Computed values

Calculations on (cyclopentadienyl)tris(dimethylamido)hafnium adsorbed on a full inhibitor layer of aniline (bound by aniline + OH* → C6H6N* + H2O; 4.2 per nm²) on a-HfO2 with a surface OH coverage of 6.7 per nm² (in-plane cell area 1.19 nm²) with r2SCAN+rVV10 (remark: one patch of a glass that a learned potential made) yield a minimum interatomic distance between C of the adsorbed molecule and H of the inhibitor layer of 2.63 Å, a height of the precursor Hf atom above the topmost heavy atom of the undisturbed layer of 1.8 Å and a net Bader charge on the adsorbed molecule of 0.00 e.
With r2SCAN+rVV10, we obtain for (benzene)(1,3-cyclohexadiene)ruthenium adsorbed on a full inhibitor layer of acetic acid (bound by AcOH → C2H3O2* + ½ H2; 7.6 per nm²) on bare Ru(0001) surface (in-plane cell area 1.57 nm²) a minimum interatomic distance between C of the adsorbed molecule and H of the inhibitor layer of 2.93 Å, a height of the precursor Ru atom above the topmost heavy atom of the undisturbed layer of 4.8 Å and a net Bader charge on the adsorbed molecule of 0.02 e.
Calculations on bis(ethylbenzene)molybdenum adsorbed on a full inhibitor layer of acetylacetone (enol) (bound by Hacac → C5H7O2* + ½ H2; 3.4 per nm²) on bare TiN(100) slab (in-plane cell area 1.78 nm²) with r2SCAN+rVV10 yield a minimum interatomic distance between C of the adsorbed molecule and H of the inhibitor layer of 2.58 Å, a height of the precursor Mo atom above the topmost heavy atom of the undisturbed layer of 4.1 Å and a net Bader charge on the adsorbed molecule of 0.00 e.
Calculations on bis(ethylbenzene)molybdenum adsorbed on a full inhibitor layer of ethanol (bound by EtOH → C2H5O* + ½ H2; 5.9 per nm²) on bare Mo(110) surface (in-plane cell area 1.54 nm²) with r2SCAN+rVV10 yield a minimum interatomic distance between C of the adsorbed molecule and H of the inhibitor layer of 2.66 Å, a height of the precursor Mo atom above the topmost heavy atom of the undisturbed layer of 4.2 Å and a net Bader charge on the adsorbed molecule of 0.01 e.
With r2SCAN+rVV10, we obtain for bis(ethylbenzene)molybdenum adsorbed on a full inhibitor layer of ethanol (bound by EtOH → C2H5O* + ½ H2; 6.7 per nm²), less one molecule per cell, on bare W(110) surface (in-plane cell area 1.48 nm²) (remark: a better pose may have been missed; the reference layer relaxed to a lower form) a minimum interatomic distance between C of the adsorbed molecule and H of the inhibitor layer of 2.68 Å, a height of the precursor Mo atom above the topmost heavy atom of the undisturbed layer of 4.0 Å and a net Bader charge on the adsorbed molecule of 0.02 e.
Calculations on bis(cyclopentadienyl)cobalt adsorbed on a full inhibitor layer of acetic acid (bound by AcOH → C2H3O2* + ½ H2; 6.7 per nm²) on bare Cu(111) (1.48 nm² cell) with r2SCAN+rVV10 yield a minimum interatomic distance between C of the adsorbed molecule and H of the inhibitor layer of 2.68 Å, a height of the precursor Co atom above the topmost heavy atom of the undisturbed layer of 3.6 Å and a net Bader charge on the adsorbed molecule of 0.15 e.
With r2SCAN+rVV10, we obtain for bis(ethylcyclopentadienyl)ruthenium adsorbed on a full inhibitor layer of butanethiol (bound by BuSH → C4H9S* + ½ H2; 6.1 per nm²), less one molecule per cell, on bare Co(0001) surface (in-plane cell area 1.47 nm²) a minimum interatomic distance between C of the adsorbed molecule and H of the inhibitor layer of 2.60 Å, a height of the precursor Ru atom above the topmost heavy atom of the undisturbed layer of 2.6 Å and a net Bader charge on the adsorbed molecule of 0.01 e.